Computed values

[DFT-PBEsol] SiGe5N8 in Pm: energy of mixing from Si3N4 and Ge3N4 in the P63/m structure = 9.196 meV/atom